Computed values

## hexagonal C1 W1 (P6̄m2), WC-type structure, in tension along [0001], other stresses relaxed
r2SCAN results
remark: past the first instability in r2SCAN
transverse strain perpendicular to the loading direction and to [21̄1̄0] at 15% tensile strain: -2.1 %
transverse strain perpendicular to the loading direction and to [21̄1̄0] at 17.5% tensile strain: -2.4 %
transverse strain perpendicular to the loading direction and to [21̄1̄0] at 20% tensile strain: -2.7 %
transverse strain perpendicular to the loading direction and to [21̄1̄0] at 22.5% tensile strain: -3.1 %
transverse strain perpendicular to the loading direction and to [21̄1̄0] at 25% tensile strain: -3.5 %
transverse strain perpendicular to the loading direction and to [21̄1̄0] at 27.5% tensile strain: -3.9 %

## GaAs (F-43m), ordered alloy with Bi on 1 of 8 As sites, neutral Ga8As7Bi cell of symmetry F-43m, in tension along [111], other stresses relaxed
r2SCAN results
lateral strain ε_lat parallel to [11̄0] at 15% axial extension: -1.4 %
lateral strain ε_lat parallel to [11̄0] at 16.2% axial extension: -1.4 %
lateral strain ε_lat parallel to [11̄0] at 17.5% axial extension: -1.4 %

## Ge (Fd3̄m), ordered alloy formed by replacing 1 out of every 16 Ge atoms with C, neutral Ge15C cell of symmetry F-43m, in tension along [111], other stresses relaxed
r2SCAN results
transverse strain perpendicular to the loading direction and to [11̄0] at 15% tensile strain: -1.5 %
transverse strain perpendicular to the loading direction and to [11̄0] at 17.5% tensile strain: -1.6 %
transverse strain perpendicular to the loading direction and to [11̄0] at 20% tensile strain: -1.6 %